Computed values

bare (100) face of TiN, surface Ti atom (bonded to 5 N, and to Cl of the adsorbate; level with the adsorbate-free surface's top heavy atom; one of 4 alike) beside intact adsorbed MoCl5, areal coverage of 0.86 per square nanometer
functional: r2SCAN on r2SCAN+rVV10 geometries
remark: may be in another magnetic state
atoms-in-molecules (AIM) charge on Ti in the ground state: 1.87 e
local spin moment ms(Ti) in the ground state: 0.01 μB

bare C54-phase TiSi2(001), surface Ti atom (bonded to H and 8 Si, and to C and Co of the adsorbate; level with the adsorbate-free surface's top heavy atom) beside intact adsorbed CoCp2, areal coverage of 0.64 per square nanometer
functional: r2SCAN on r2SCAN+rVV10 geometries
remark: the thin slab distorts; the surface is metastable, as it has a lower form; partly dissociated, with a bond stretched by over 18%
atoms-in-molecules (AIM) charge on Ti in the ground state: 1.31 e
net Bader charge of the core-ionized titanium atom, core-hole charge included: 0.90 e